compound; space group; system; method; remark; VBM depth below vacuum [eV]
(1 1 0) Lu2Ge2O7 surface; C2/m; -; DFT (r2SCAN); -; 7.10
(1 0 0) CaFe2O4-type Ga2CaO4 surface; -; -; DFT (r2SCAN); -; 4.36
magnesium gallium sulfide Mg2Ga2S5; P-3m1; (0001) surface plane; r²SCAN+rVV10; -; 5.77
(1 1 0) inverse spinel Al2NiO4 surface; Imma; -; r²SCAN+U; -; 5.90
strontium erbium selenide SrEr2Se4; Pnma; (1 0 0) surface plane; r²SCAN+rVV10; 4f levels left out; 5.02
Sc2Sn2O7; Pmmn; (021) surface; r²SCAN+rVV10; -; 6.80
magnesium aluminum nitride Mg3Al2N4; C2/c; (1 0 0) surface plane; DFT (r2SCAN); -; 3.59
(1 0 0) perovskite MnTbO3 surface; -; -; DFT (r2SCAN); 4f levels left out; 4.70